Computed values

| crystal | symmetry | system | theory | volume [Å³/atom] |
|---|---|---|---|---|
| rhombohedral C1 P4 Zr5 | R3̄m | 6 GPa | DFT (PBEsol) | 16.3 |
| monoclinic Cd1 O6 Pb1 S2 | Pm | biaxially strained by +0.75% in the (001) plane | PET-OMAD-S (machine-learned potential) | 13.6 |